First-principles data

Compound, System, Theory, Remark, Initial-state Zn 1s binding energy relative to the average for zinc in the defect-free film [eV], Initial-state Zn 1s core-level shift (CLS) from the same atom's binding energy in the pristine structure [eV]
reduced-density amorphous InGaZnO4 (ρ = 4.75 g cm⁻³), "Zn atom (bonded to 4 O; 2.35 Å from the defect) at interstitial H (charge +1; as a hydroxyl; nearest metals Ga at 2.2 Å, Zn at 2.3 Å, Zn at 2.4 Å, In at 3.1 Å and Ga at 3.1 Å)", DFT (r2SCAN), "not checked against measurements; a learned potential made the glass; includes a lasting rearrangement of the glass; without the cell's charged background, about 0.2 eV higher per unit of positive charge; with the core hole its sign may differ", 0.32, 0.24